Calculated properties

[HSE06] palladium ditelluride in P-3m1, point defect W_Pd, on 1 of 9 sublattice sites (remark: doubtful: a missing or small moment may come from starting with too little spin, or none): average DOS within approximately ±0.4 eV of the Fermi level = 0.443 states/eV per atom
[r2SCAN+rVV10] RuCo2Ni in P4/mmm, Au substituting for Ru, 25% Au: average DOS within approximately ±0.4 eV of the Fermi level = 0.915 states/eV per atom, degree of spin polarisation around EF = -42.07 %, cell spin magnetic moment = 22.68 μ_B, largest local magnetic moment (spin contribution) = 2.069 μ_B
[optB88-vdW] AlCu₄Zr in F-43m: average DOS within approximately ±0.4 eV of the Fermi level = 0.585 states/eV per atom
[r2SCAN] Mn5Si3-type Zr5Si3 in P63/mcm, Cr substituting for Zr (8-fold site), 1 in 20: average DOS within approximately ±0.4 eV of the Fermi level = 0.526 states/eV per atom
[TM] La₄SbN₂ in P2₁/m: average DOS within approximately ±0.4 eV of the Fermi level = 0.623 states/eV per atom
[optPBE-vdW] Ca₄Sr₃Ba₂ in C2/m, point defect V_Ca⁰ (next to 2 Ba, 4 Ca and 6 Sr), 36-atom simulation cell: average DOS within approximately ±0.4 eV of the Fermi level = 1.476 states/eV per atom
[HSEsol] dizirconium silicide in I4/mcm, point defect Zn_Zr, on 1 of 16 sublattice sites: average DOS within approximately ±0.4 eV of the Fermi level = 0.469 states/eV per atom
[r2SCAN] HfTaC2 in P3m1, Zr substituting for Hf (site 1 of 3), 1 in 9: average DOS within approximately ±0.4 eV of the Fermi level = 0.232 states/eV per atom
[HSE06] Hf5Te4 in I4/m, La substituting for Hf (13-fold site), 20% La: average DOS within approximately ±0.4 eV of the Fermi level = 0.607 states/eV per atom
[PBEsol] AlGa₂Ca₅ in Fmmm, point defect V_Ca⁰ (14-fold site), 32-atom simulation cell: average DOS within approximately ±0.4 eV of the Fermi level = 0.879 states/eV per atom
[r2SCAN] AlGaPt₂Sr in I-4m2, point defect Ni_Pt, on 1 of 10 sublattice sites: average DOS within approximately ±0.4 eV of the Fermi level = 0.452 states/eV per atom
[r2SCAN+SOC] La₅CaS₈ in I-4: average DOS within approximately ±0.4 eV of the Fermi level = 0.539 states/eV per atom
[PBEsol] ZnTi₆As₂ in P31m: average DOS within approximately ±0.4 eV of the Fermi level = 0.780 states/eV per atom
[LDA] Li2AuSn2 in Fddd, Pt substituting for Au, 1 in 6: average DOS within approximately ±0.4 eV of the Fermi level = 0.283 states/eV per atom
[r2SCAN] RhAgF₅ in C2/c, point defect V_Rh⁰, 28-atom simulation cell: average DOS within approximately ±0.4 eV of the Fermi level = 0.410 states/eV per atom, degree of spin polarisation around EF = -60.52 %, cell spin magnetic moment = 3 μ_B, largest local magnetic moment (spin contribution) = 0.582 μ_B
[r2SCAN] GaAlZn₂Mg₁₂ in P4/mmm: average DOS within approximately ±0.4 eV of the Fermi level = 0.350 states/eV per atom
[PBEsol] AlNiRuNb in I-4m2, point defect V_Al⁰, 32-atom simulation cell: average DOS within approximately ±0.4 eV of the Fermi level = 0.641 states/eV per atom
[SOGGA] In₄Pd₁₁FeMg₁₂ in C2/m: average DOS within approximately ±0.4 eV of the Fermi level = 0.439 states/eV per atom, degree of spin polarisation around EF = -18.79 %, largest local magnetic moment (spin contribution) = 2.190 μ_B
[MS1] ThRuSi3 in I4mm: average DOS within approximately ±0.4 eV of the Fermi level = 0.364 states/eV per atom
[r2SCAN] Mo₄WCr₇V₂Ta₂ in I-42m: average DOS within approximately ±0.4 eV of the Fermi level = 0.593 states/eV per atom, energy relative to the composition-weighted average of TaVW₄Mo₂ and TaVCr₄Mo₂ in their P-4m2 forms = 10.76 meV atom⁻¹
[r2SCAN+rVV10] Ni₃PdGeSi₃ in R3, point defect Zn_Pd, on 1 of 4 sublattice sites: average DOS within approximately ±0.4 eV of the Fermi level = 0.394 states/eV per atom
[PBEsol] Li2NiO6I in R3, neutral Li vacancy (6-fold site), 40-atom cell: average DOS within approximately ±0.4 eV of the Fermi level = 0.314 states/eV per atom, degree of spin polarisation around EF = 44.15 %, cell spin magnetic moment = 3 μ_B, largest local magnetic moment (spin contribution) = 0.579 μ_B
[HSE03] ScPt2Zn in I4/mmm, neutral Sc vacancy, 32-atom cell: average DOS within approximately ±0.4 eV of the Fermi level = 0.254 states/eV per atom
[PBEsol] FeCoB2 in Amm2, Mn substituting for Fe, 1 in 6: average DOS within approximately ±0.4 eV of the Fermi level = 0.733 states/eV per atom, degree of spin polarisation around EF = -22.44 %, cell spin magnetic moment = 5.37 μ_B, largest local magnetic moment (spin contribution) = 1.385 μ_B